orthorhombic Y3HfN4 in Cmmm, orthorhombic was studied in DFT (r2SCAN) (remark: metallic, and in good metals electrons carry most of the heat), where its electron thermal conductivity k_e at 300 K (WF law) equals 48 W m⁻¹ K⁻¹, its Pugh ratio (K/G) equals 1.34, its speed of sound (longitudinal) equals 7.19 km s⁻¹, its transverse acoustic velocity equals 4.40 km s⁻¹, its average sound velocity equals 4.86 km s⁻¹, its Debye temperature equals 604 K and its κ_L,min equals 1.6 W m⁻¹ K⁻¹.
tetragonal Sr2Au4In3Sn in P-4m2, tetragonal was studied in DFT (r2SCAN), where its volume per atom equals 25 Å³ per atom.
Experiment gives BaMgF4 (Cmc21) a refractive index of 1.4674 (single crystal, greatest principal value). Within r2SCAN shifted to the HSE06 gap, orthorhombic BaMgF4 in Cmcm, orthorhombic is found to have a RI (long-wavelength limit) of 1.49, a high-frequency dielectric constant of 2.22, an index of refraction at 589 nm of 1.50, a birefringence Δn at long wavelengths of 0.016, a Δn(589 nm) of 0.017 and an Abbe's number of 100.
C18H22N2O10 in P-1 was studied in r2SCAN+rVV10, where its energy separation ΔE to the next valence band equals 0.15 eV.